Boltzmann equation in r2SCAN+rVV10 gives orthorhombic Ba2GeSe (Cmcm) (remark: without scattering by electrons; metallic, and in good metals electrons carry most of the heat; the lattice part leaves out scattering by electrons, so may be too high) an anisotropy factor κ_lat(max)/κ_lat(min) at room temperature from the BTE with the r2SCAN meta-GGA of 3.19, a smallest principal value of the lattice thermal conductivity tensor at room temperature from the Boltzmann transport equation with r²SCAN of 1.44 W/mK and a mean phonon thermal conductivity κph at room temperature calculated using r2SCAN with van der Waals corrections of 3.5 W/mK.

Boltzmann equation in r2SCAN gives Hf6PtC4 (Cmcm) (remark: without scattering by electrons; metallic, and in good metals electrons carry most of the heat; the lattice part leaves out scattering by electrons, so may be too high) an anisotropy factor κ_lat(max)/κ_lat(min) at room temperature from the BTE with the r2SCAN meta-GGA of 2.43, a smallest principal value of the lattice thermal conductivity tensor at room temperature from the Boltzmann transport equation with r²SCAN of 8.40 W/mK and a direction-averaged lattice contribution to the thermal conductivity at room temperature from Boltzmann transport theory at the r2SCAN level of 13.85 W/mK.